Task: estimate the PET-OMat-S (machine-learned potential) result for NiCuSi in F4̄3m (remark: without LO-TO splitting).
Answer: top zone-centre optical mode 307 cm^-1

Q: What does EAM (force field) give for Fe₃PtPd₂ in P4/mmm (remark: without LO-TO splitting)?
A: The top zone-centre optical mode is 242 cm^-1.

Q: What does PET-OMat-S+D3(BJ) (machine-learned potential) give for In4GaP4As in Cm (remark: without LO-TO splitting)?
A: The top zone-centre optical mode is 349 cm^-1.

Task: estimate the PBEsol result for ScZrGa₂Ge₂ in Amm2 (remark: without LO-TO splitting).
Answer: top zone-centre optical mode 281 cm^-1